{"compound": "MgNb2Rh2", "space_group": "P4/mbm", "method": "r2SCAN", "colour CIELAB (L*)": 79, "colour CIELAB (a*)": 1, "colour CIELAB (b*)": 1, "colour CIELAB (C*)": 2}